Calculated properties

DFT-r2SCAN run on a-InGaZnO (In:Ga:Zn = 5:1:6), O atom (bonded to 1 In, 1 Ga and 2 Zn; 3.81 Å from the defect) at interstitial H (charge +1; as a hydroxyl; nearest metals In at 2.5 Å, In at 2.6 Å, In at 2.7 Å, Ga at 2.7 Å and Zn at 3.0 Å) (remark: not checked against measurements; a learned potential made the glass; without the cell's charged background, about 0.2 eV higher per unit of positive charge; with the core hole its sign may differ) finished: O 1s binding energy shift in the initial-state approximation, relative to the O mean in the pristine film = 1.07 eV, initial-state oxygen 1s core-electron binding energy minus that of the same atom without the defect = 0.09 eV
DFT-r2SCAN run on In-Zn-O in the amorphous phase (In:Zn at. ratio 5:1), O atom (bonded to 3 In and 1 Zn; 3.72 Å from the defect) at an O vacancy with one H 2.1 Å away (charge -1; as H on metal; the missing O was bonded to 3 In; the metals nearest to the vacant site are In at 1.7 Å, In at 1.8 Å, In at 2.2 Å, In at 3.6 Å and In at 3.9 Å) (remark: not checked against measurements; a learned potential made the glass; the structure isn't a minimum in HSE06; metals trap two of the electrons, and in HSE06 such forms are almost never as stable as charge +1; without the cell's charged background, about 0.2 eV higher per unit of positive charge; with the core hole its sign may differ) finished: O 1s binding energy shift in the initial-state approximation, relative to the O mean in the pristine film = -0.32 eV, initial-state oxygen 1s core-electron binding energy minus that of the same atom without the defect = 0.20 eV
DFT-r2SCAN run on a-InGaZnO (In:Ga:Zn = 4:1:1), O atom (bonded to 2 Ga and 1 Zn; 3.28 Å from the defect) at an O vacancy holding one H (charge -1; as H on metal; the missing O was bonded to 2 In, 1 Ga and 1 Zn; nearest metals Zn at 2.0 Å, In at 2.2 Å, In at 2.3 Å, Ga at 2.5 Å and Ga at 3.3 Å) (remark: not checked against measurements; a learned potential made the glass; it may ionize in a larger cell; metals trap two of the electrons, and in HSE06 such forms are almost never as stable as charge +1; without the cell's charged background, about 0.2 eV higher per unit of positive charge; with the core hole its sign may differ) finished: O 1s binding energy shift in the initial-state approximation, relative to the O mean in the pristine film = 0.31 eV, initial-state oxygen 1s core-electron binding energy minus that of the same atom without the defect = -0.03 eV
DFT-r2SCAN run on Ga-Zn-O in the amorphous phase (Ga:Zn at. ratio 5:1), O atom (bonded to 2 Ga and 1 Zn; 2.73 Å from the defect) at an O vacancy (charge 0; the missing O was bonded to 2 Ga and 1 Zn; nearest metals Zn at 1.6 Å, Ga at 1.7 Å, Ga at 1.7 Å, Ga at 3.2 Å and Ga at 3.7 Å) (remark: not checked against measurements; a learned potential made the glass; with the core hole its sign may differ) finished: O 1s binding energy shift in the initial-state approximation, relative to the O mean in the pristine film = -0.04 eV, initial-state oxygen 1s core-electron binding energy minus that of the same atom without the defect = 0.09 eV
DFT-r2SCAN run on a-InGaZnO (In:Ga:Zn = 1:3:2), O atom (bonded to 1 In and 2 Ga; 2.77 Å from the defect) at an O vacancy (charge +2; the missing O was bonded to 1 In and 2 Ga; nearest metals Ga at 2.4 Å, In at 2.5 Å, Ga at 2.5 Å, Zn at 2.9 Å and Zn at 3.3 Å) (remark: not checked against measurements; a learned potential made the glass; without the cell's charged background, about 0.2 eV higher per unit of positive charge; with the core hole its sign may differ) finished: O 1s binding energy shift in the initial-state approximation, relative to the O mean in the pristine film = 0.05 eV, initial-state oxygen 1s core-electron binding energy minus that of the same atom without the defect = 0.23 eV
DFT-r2SCAN run on In-Zn-O in the amorphous phase (In:Zn at. ratio 1:3), O atom (neighbours Zn at 1.92 Å (which has 4 O), Zn at 1.96 Å (3 O), In at 2.12 Å (5 O), Zn at 2.27 Å (3 O); 2.71 Å from the defect) at interstitial H (charge -1; as H on metal; nearest metals Zn at 1.6 Å, Zn at 1.7 Å, In at 3.0 Å, Zn at 3.0 Å and In at 3.1 Å) (remark: not checked against measurements; a learned potential made the glass; the structure isn't a minimum in HSE06; usually not the lowest form at this charge; without the cell's charged background, about 0.2 eV higher per unit of positive charge; with the core hole its sign may differ) finished: O 1s binding energy shift in the initial-state approximation, relative to the O mean in the pristine film = -0.29 eV, initial-state oxygen 1s core-electron binding energy minus that of the same atom without the defect = -0.59 eV
DFT-r2SCAN run on amorphous Ga-Zn oxide (Ga:Zn = 1:1), O atom (bonded to 1 Ga and 2 Zn; 3.34 Å from the defect) at an O vacancy (charge +2; the missing O was bonded to 4 Zn; nearest metals Zn at 2.3 Å, Zn at 2.5 Å, Zn at 2.7 Å, Zn at 2.7 Å and Ga at 3.3 Å) (remark: not checked against measurements; a learned potential made the glass; without the cell's charged background, about 0.2 eV higher per unit of positive charge; with the core hole its sign may differ) finished: O 1s binding energy shift in the initial-state approximation, relative to the O mean in the pristine film = -0.10 eV, initial-state oxygen 1s core-electron binding energy minus that of the same atom without the defect = 0.31 eV
DFT-r2SCAN run on In-Ga-O in the amorphous phase (In:Ga at. ratio 1:5), O atom (bonded to 3 Ga; 2.98 Å from the defect) at an O vacancy (charge 0; the missing O was bonded to 1 In and 2 Ga; nearest metals Ga at 1.5 Å, Ga at 1.7 Å, In at 2.2 Å, Ga at 3.5 Å and Ga at 3.6 Å) (remark: not checked against measurements; a learned potential made the glass; with the core hole its sign may differ) finished: O 1s binding energy shift in the initial-state approximation, relative to the O mean in the pristine film = -0.27 eV, initial-state oxygen 1s core-electron binding energy minus that of the same atom without the defect = 0.08 eV
DFT-r2SCAN run on In-Ga-O in the amorphous phase (In:Ga at. ratio 3:1), O atom (bonded to 3 In; 2.96 Å from the defect) at an O vacancy (charge +2; the missing O was bonded to 3 In and 1 Ga; nearest metals In at 2.1 Å, In at 2.2 Å, In at 2.6 Å, Ga at 2.6 Å and In at 3.6 Å) (remark: not checked against measurements; a learned potential made the glass; without the cell's charged background, about 0.2 eV higher per unit of positive charge; with the core hole its sign may differ) finished: O 1s binding energy shift in the initial-state approximation, relative to the O mean in the pristine film = 0.15 eV, initial-state oxygen 1s core-electron binding energy minus that of the same atom without the defect = 0.39 eV
DFT-r2SCAN run on a-InGaZnO (In:Ga:Zn = 2:3:1), O atom (bonded to 2 Ga and 1 Zn; 3.91 Å from the defect) at an O vacancy (charge 0; the missing O was bonded to 2 In, 1 Ga and 1 Zn; nearest metals Zn at 1.6 Å, Ga at 1.7 Å, In at 2.4 Å, In at 2.6 Å and In at 3.5 Å) (remark: not checked against measurements; a learned potential made the glass; with the core hole its sign may differ) finished: O 1s binding energy shift in the initial-state approximation, relative to the O mean in the pristine film = -0.13 eV, initial-state oxygen 1s core-electron binding energy minus that of the same atom without the defect = 0.08 eV
DFT-r2SCAN run on Ga-Zn-O in the amorphous phase (Ga:Zn at. ratio 2:1), O atom (bonded to 1 Ga and 2 Zn; 3.95 Å from the defect) at interstitial H (charge +1; as a hydroxyl; nearest metals Ga at 2.3 Å, Zn at 2.6 Å, Zn at 2.6 Å, Ga at 3.1 Å and Zn at 3.1 Å) (remark: not checked against measurements; a learned potential made the glass; without the cell's charged background, about 0.2 eV higher per unit of positive charge; with the core hole its sign may differ) finished: O 1s binding energy shift in the initial-state approximation, relative to the O mean in the pristine film = -0.08 eV, initial-state oxygen 1s core-electron binding energy minus that of the same atom without the defect = 0.35 eV
DFT-r2SCAN run on a-InGaZnO (In:Ga:Zn = 1:3:6), O atom (bonded to 1 In and 3 Zn; to 1 In and 2 Zn without the defect; 2.60 Å from the defect) at an O vacancy with one H 2.9 Å away (charge -1; as H on metal; the missing O was bonded to 1 Ga and 2 Zn; the metals nearest to the vacant site are Ga at 1.5 Å, Zn at 1.7 Å, Zn at 1.8 Å, Zn at 2.7 Å and Ga at 3.3 Å) (remark: not checked against measurements; a learned potential made the glass; metals trap two of the electrons, and in HSE06 such forms are almost never as stable as charge +1; without the cell's charged background, about 0.2 eV higher per unit of positive charge; with the core hole its sign may differ) finished: O 1s binding energy shift in the initial-state approximation, relative to the O mean in the pristine film = -0.01 eV, initial-state oxygen 1s core-electron binding energy minus that of the same atom without the defect = -0.22 eV
DFT-r2SCAN run on In-Zn-O in the amorphous phase (In:Zn at. ratio 1:1), O atom (bonded to 1 In and 2 Zn; 2.98 Å from the defect) at an O vacancy (charge +2; the missing O was bonded to 2 In and 2 Zn; nearest metals In at 2.4 Å, In at 2.7 Å, Zn at 2.7 Å, Zn at 2.7 Å and Zn at 2.7 Å) (remark: not checked against measurements; a learned potential made the glass; without the cell's charged background, about 0.2 eV higher per unit of positive charge; with the core hole its sign may differ) finished: O 1s binding energy shift in the initial-state approximation, relative to the O mean in the pristine film = 0.34 eV, initial-state oxygen 1s core-electron binding energy minus that of the same atom without the defect = 0.26 eV
DFT-r2SCAN run on Ga-Zn-O in the amorphous phase (Ga:Zn at. ratio 1:2), O atom (neighbours Zn at 1.95 Å (which has 4 O), Zn at 1.98 Å (4 O), Zn at 2.01 Å (4 O), Zn at 2.02 Å (3 O); 3.26 Å from the defect) at an O vacancy (charge 0; the missing O was bonded to 4 Zn; nearest metals Zn at 1.5 Å, Zn at 1.6 Å, Zn at 1.9 Å, Zn at 2.2 Å and Zn at 3.1 Å) (remark: not checked against measurements; a learned potential made the glass; with the core hole its sign may differ) finished: O 1s binding energy shift in the initial-state approximation, relative to the O mean in the pristine film = 0.01 eV, initial-state oxygen 1s core-electron binding energy minus that of the same atom without the defect = -0.21 eV
DFT-r2SCAN run on In-Ga-O in the amorphous phase (In:Ga at. ratio 1:2), O atom (bonded to 1 In and 3 Ga; 3.56 Å from the defect) at an O vacancy holding one H (charge -1; as H on metal; the missing O was bonded to 3 In and 1 Ga; nearest metals Ga at 1.8 Å, In at 2.2 Å, In at 2.4 Å, In at 2.7 Å and Ga at 2.8 Å) (remark: not checked against measurements; a learned potential made the glass; metals trap two of the electrons, and in HSE06 such forms are almost never as stable as charge +1; includes a lasting rearrangement of the glass; without the cell's charged background, about 0.2 eV higher per unit of positive charge; with the core hole its sign may differ) finished: O 1s binding energy shift in the initial-state approximation, relative to the O mean in the pristine film = 0.20 eV, initial-state oxygen 1s core-electron binding energy minus that of the same atom without the defect = 0.09 eV
DFT-r2SCAN run on amorphous In-Zn oxide (In:Zn = 2:1), O atom (bonded to 3 In; 3.03 Å from the defect) at an O vacancy holding one H (charge +1; as H on metal; the missing O was bonded to 3 In and 1 Zn; nearest metals In at 2.1 Å, Zn at 2.4 Å, In at 2.6 Å, In at 2.7 Å and In at 3.0 Å) (remark: not checked against measurements; a learned potential made the glass; includes a lasting rearrangement of the glass; without the cell's charged background, about 0.2 eV higher per unit of positive charge; with the core hole its sign may differ) finished: O 1s binding energy shift in the initial-state approximation, relative to the O mean in the pristine film = -0.10 eV, initial-state oxygen 1s core-electron binding energy minus that of the same atom without the defect = 0.63 eV